DFT results

HSE06 run on anatase (titanium dioxide), C interstitial (Cᵢ) (remark: a lower state may be missing; not converged with the cell's size; the host's gap is unsure; this method missed its lab check) finished: transition level (4+/3+) above Ev = 3.59 eV, transition level (4+/3+) below Ec = 0.10 eV
r2SCAN+rVV10 with HSE06 band edges run on ordered GeSe₀.₇₅S₀.₂₅ (space group No. 2), F replacing Se (FSe), ordered alloy, Wyckoff position 2i, coordinated by 3 Ge at an average distance of 2.57 Å (remark: this method missed its lab check) finished: transition level (1+/1-) above Ev = 0.84 eV, transition level (1+/1-) below Ec = 0.62 eV